Simulation summary

We ran r²SCAN+D3(BJ) on a neutral vacancy on the Sr sublattice (V(Sr)) in Sr-Zr-Pd compound SrZrPd2 (P4/mmm) (32-atom cell) and found that its average DOS within approximately ±0.4 eV of the Fermi level is 0.576 states/eV per atom.
We ran TM on a neutral vacancy on the W sublattice (V(W)) (site 3 of 3) in Ta-W-Mo compound TaW5Mo2 (Pbam) (32-atom cell) and found that its average DOS within approximately ±0.4 eV of the Fermi level is 0.516 states/eV per atom.
When Mg9LaSc2 (C2/m) is calculated with DFT-PBEsol, the average DOS within approximately ±0.4 eV of the Fermi level is 0.922 states/eV per atom.
We ran BLYP on the Co-Ni compound Co3Ni4 (I4/mmm) and found that its average DOS within approximately ±0.4 eV of the Fermi level is 1.168 states/eV per atom, its spin polarization near EF is -66.07 % and its maximum site-projected spin moment is 1.649 μB.
We ran DFT-r2SCAN on a Ti-for-Ca substitution (Ti(Ca)) in Ba-Ca-Mg compound BaCa2Mg9 (R-3m) (25% Ti) and found that its average DOS within approximately ±0.4 eV of the Fermi level is 0.642 states/eV per atom, its spin polarization near EF is 9.72 %, its net spin magnetic moment per cell is 3.289 μB and its maximum site-projected spin moment is 1.714 μB.
We ran optB86b-vdW on a Mg-for-Zn substitution (Mg(Zn)) (next to 4 Au, 4 Ir and 6 Zn) in Ir-Au-Zn compound Ir2AuZn3 (P4/mmm) (1 in 12) and found that its average DOS within approximately ±0.4 eV of the Fermi level is 0.364 states/eV per atom.
When a neutral vacancy on the Ni sublattice (V(Ni)) (site 2 of 3) in Ca2Ni4ZnP3 (calcium nickel zinc phosphide) (P-4m2) (30-atom cell) is calculated with DFT-r2SCAN, the average DOS within approximately ±0.4 eV of the Fermi level is 0.487 states/eV per atom.
When a Cu-for-Ni substitution (Cu(Ni)) in Sr2NiSi3 (strontium nickel silicide) (Pmm2) (1 in 4) is calculated with DFT-PBEsol, the average DOS within approximately ±0.4 eV of the Fermi level is 0.408 states/eV per atom.
We ran DFT-r2SCAN on a neutral Ta-on-Si antisite in TaSiC2 (R3m) (28-atom cell) and found that its average DOS within approximately ±0.4 eV of the Fermi level is 0.310 states/eV per atom.
When a La-for-Ca substitution (La(Ca)) in Ca-Co compound CaCo5 (P6/mmm) (1 in 6) is calculated with DFT-PBEsol, the average DOS within approximately ±0.4 eV of the Fermi level is 1.374 states/eV per atom, the spin polarization near EF is -72.89 % and the maximum site-projected spin moment is 1.677 μB.
We ran DFT (LDA) on the Sc-Ti-Ga compound ScTi2Ga4 (I4/mmm) and found that its average DOS within approximately ±0.4 eV of the Fermi level is 0.823 states/eV per atom.
When the W-Ir-Pt compound W2Ir5Pt (Amm2) is calculated with DFT-r2SCAN, the average DOS within approximately ±0.4 eV of the Fermi level is 0.635 states/eV per atom.
When a Ni-for-Pt substitution (Ni(Pt)) in Ru-Pt compound RuPt (P4/nmm) (1 in 16) is calculated with r²SCAN+rVV10, the average DOS within approximately ±0.4 eV of the Fermi level is 0.886 states/eV per atom.
We ran DFT-r2SCAN on a neutral vacancy on the Cu sublattice (V(Cu)) in Au-Cu-In compound AuCu4In (F-43m) (24-atom cell) and found that its average DOS within approximately ±0.4 eV of the Fermi level is 0.321 states/eV per atom.
When neutral Ta on the Pd site (Ta(Pd)) in Ta2PdSe6 (tantalum palladium selenide) (C2/m) (45-atom cell) is calculated with r²SCAN-L, the average DOS within approximately ±0.4 eV of the Fermi level is 0.250 states/eV per atom.
When a neutral vacancy on the Zr sublattice (V(Zr)) (15-fold site) in Zr-Pd-Zn compound Zr3Pd2Zn7 (C2/m) (36-atom cell) is calculated with DFT-PBEsol, the average DOS within approximately ±0.4 eV of the Fermi level is 0.707 states/eV per atom.